First-principles data

Ti₅MoCu₂(100) (space group I4/mmm), 8.9 Å thin film | r2SCAN meta-GGA | mean density of states in a window of roughly ±0.2 eV centred on EF 1.339 states/eV per atom